LDA predicts that neutral tungsten on the silicon site in tetragonal tungsten disilicide [I4/mmm, no. 139] (-0.5% biaxial strain in the (001) plane, 27-atom supercell) (remark: doubtful) has a density of states within about 0.4 eV of the Fermi level of 0.323 states/eV per atom.

SCAN predicts that Li2RhGa [F-43m, no. 216] has a density of states within about 0.4 eV of the Fermi level of 0.310 states/eV per atom.

LDA gives the neutral indium vacancy (next to 8 In and 2 Ni) in KNi2In9 [P6/mmm, no. 191] (24 atoms per supercell) a density of states within about 0.4 eV of the Fermi level of 0.331 states/eV per atom.

r²SCAN gives neutral titanium on the platinum site in B19 TiPt [Pmma, no. 51] (32 atoms per supercell) a density of states within about 0.4 eV of the Fermi level of 0.869 states/eV per atom.

GGA-PBEsol gives a titanium atom occupying a lutetium lattice site in LuPd3 [Pm-3m, no. 221] (25% Ti doping) (remark: doubtful) a density of states within about 0.4 eV of the Fermi level of 0.429 states/eV per atom.

r²SCAN gives Zr4CN3 [C2/m, no. 12] a density of states within about 0.4 eV of the Fermi level of 0.257 states/eV per atom.

r2SCAN+D3(BJ) predicts that neutral tin on the platinum site in SnPt2Se6 [P-3m1, no. 164] (36 atoms per supercell) (remark: doubtful: the average over energy may be far from the value at the Fermi level itself, and can even change the other way) has a density of states within about 0.4 eV of the Fermi level of 0.108 states/eV per atom.

LDA predicts that Ge substituting for Si in fluorite-type CoSi2 [Fm-3m] (25% Ge) has a density of states within about 0.4 eV of the Fermi level of 0.385 states/eV per atom.

AM05 predicts that rock-salt TiN [Fm-3m] has a density of states within about 0.4 eV of the Fermi level of 0.410 states/eV per atom.

r²SCAN predicts that a (100)-oriented surface of vanadium dioxide(B) [C2/m, no. 12] (17.2 Å thick film) has a density of states within about 0.4 eV of the Fermi level of 0.316 states/eV per atom, a spin polarisation near the Fermi level of 98.83 % and a largest spin moment on one atom of 1.149 μB.

LAK gives a tin atom occupying an indium lattice site in Pt2CuIn [P4/mmm, no. 123] (25% Sn doping) a density of states within about 0.4 eV of the Fermi level of 0.249 states/eV per atom.

RPBE+D3+SOC gives Sn2TeS2Se [Cm] a density of states within about 0.4 eV of the Fermi level of 0.171 states/eV per atom.

GGA-PBE predicts that WNbS3Te [P3m1, no. 156] (remark: doubtful) has a density of states within about 0.4 eV of the Fermi level of 0.484 states/eV per atom.

GGA-PBE predicts that a neutral Au vacancy in LaAu2 [Imma] (24-atom cell) has a density of states within about 0.4 eV of the Fermi level of 0.745 states/eV per atom.

r2SCAN+rVV10 gives MoAu [R-3m, no. 166] a density of states within about 0.4 eV of the Fermi level of 1.328 states/eV per atom.

r²SCAN predicts that calcite-type iron borate (remark: not the ground state; doubtful: two programs disagree under PBEsol) has a density of states within about 0.4 eV of the Fermi level of 0.037 states/eV per atom.

r²SCAN predicts that a sulfur atom occupying a phosphorus lattice site in Sc2PBr3 [P4/mmm, no. 123] (on 1 of 4 sublattice sites) has a density of states within about 0.4 eV of the Fermi level of 0.217 states/eV per atom.

r²SCAN gives cubic palladium disulfide a density of states within about 0.4 eV of the Fermi level of 0.555 states/eV per atom.

GGA-PBEsol gives a phosphorus atom occupying a selenium lattice site (5-fold site) in ThMnSe3 [Cmcm, no. 63] (8.33% P doping) (remark: not the ground state) a density of states within about 0.4 eV of the Fermi level of 0.396 states/eV per atom, a spin polarisation near the Fermi level of 24.13 %, a net spin moment of the cell of 17.16 μB and a largest spin moment on one atom of 3.845 μB.

GFN1-xTB (tight binding) predicts that an antimony atom occupying a germanium lattice site (site 2 of 4) in Si8CGe7 [Amm2, no. 38] (14.3% Sb doping) has a density of states within about 0.4 eV of the Fermi level of 0.157 states/eV per atom.

r²SCAN gives As substituting for Te in InGaTe2 [R-3m] (12.5% As) a density of states within about 0.4 eV of the Fermi level of 0.338 states/eV per atom.

r²SCAN gives the neutral lithium vacancy in LiC6 [P6/mmm, no. 191] (42 atoms per supercell) (remark: doubtful) a density of states within about 0.4 eV of the Fermi level of 0.156 states/eV per atom.

GGA-PBE gives WTi3Si3Ge [Pm] a density of states within about 0.4 eV of the Fermi level of 0.589 states/eV per atom.

r²SCAN predicts that an aluminum atom occupying a silicon lattice site (site 4 of 5) in SnSi5 [P-3m1, no. 164] (on 1 of 30 sublattice sites) has a density of states within about 0.4 eV of the Fermi level of 0.075 states/eV per atom.